Simulation summary

monoclinic HfO2 [P21/c], S on O's site next to Ti on Hf's site, in its lowest form at each charge by hybrid DFT (HSE06) (remark: not checked against measurements) -> trace of the relaxation volume tensor for q = -2, E$_F$ at the VBM 5.5 Å³, defect relaxation volume in charge state -2 at E$_F$ = E$_{CBM}$ 5.4 Å³
GaAs (gallium arsenide) [F$\bar{4}$3m], Mn dopant on the Ga sublattice at the As-core Lomer dislocation (pure edge), Burgers vector 1/2⟨110⟩, line along ⟨110⟩, glide plane (001), core structure: 5/7 ring, one defect per 16.0 Å of line by DFT (r2SCAN) (remark: this method missed its lab check in Si; includes the potential of a charged line, which depends on the cell; the crystal between the cell's cores is strongly sheared) -> E$_b$ to the dislocation (E$_b$ > 0 attractive), E$_F$ − E$_{VBM}$ = 0.24 eV 1.03 eV, E$_b$ to the dislocation (E$_b$ > 0 attractive), E$_F$ − E$_{VBM}$ = 0.37 eV 1.03 eV
CuAl$_2$ (copper dialuminide) [I4/mcm], randomly distributed Ta_Al substitutional defects, 11.9 defects per 100 lattice sites, i.e. 18% of the Al sublattice by DFT (PBEsol) -> crystal density 6.58 g/cm3, volume change relative to the perfect crystal with the same number of lattice sites (uncertainty at least 0.5 percentage points) 0.2 %
the reaction SiCl4* → SiCl3* + Cl* on Si-terminated NbSi2(10-12) precovered with 13.7 Si per nm², 1.53 nm² cell by optB88-vdW//rev-vdW-DF2 (remark: the same calculation in rev-vdW-DF2 missed its lab check on clean surfaces' barriers; the layer has a lower arrangement that the search missed) -> activation energy from the adsorbed reactant 0.34 eV, apparent activation energy relative to the gas-phase reactant -0.24 eV